Mo3Sc2Ge4 (Pnma, orthorhombic) was studied in r²SCAN, where its mass density equals 7.49 g/cc, its decomposition energy (negative if stable) equals -90 meV per atom, its atomisation energy per atom equals 5.07 eV per atom and its density of states at the Fermi energy equals 0.34 per eV per atom. Ge in Si(001) at −3% strain under Sb at Δμ = −0.3 eV was studied in r²SCAN, where its γ_surf equals 0.674 J/m², its chemical potential for surface clearing equals -0.983 eV and its phase-boundary distance equals 0.68 eV. Within HSE06, thortveitite-type Cd2As2O7 is found to have a theoretical minimum direct band gap of 4.19 eV. Within r²SCAN, CaBe2N2 (I4/mcm) is found to have a theoretical energy gap of 2.91 eV. MgTeO3 (Pnma, orthorhombic) was studied in HSE06, where its theoretical minimum direct band gap equals 4.75 eV. Within r2SCAN with independent particles and HSE06's gap, at long wavelengths, Tb2HfN2S2 (Cmce) (gap: HSE06, wavelength: 589, thickness: 500) is found to have an index of refraction n(λ → ∞) at the independent-particle level of 2.64 and a Δn(ω→0) in the IPA of 0.081. The (0001) surface of RbTh3As4 (R-3m) was studied in GGA-PBE, where its vacuum work function equals 1.12 eV. ScLaSe3 (Pnma, orthorhombic) was studied in HSE06, where its theoretical energy gap equals 2.26 eV.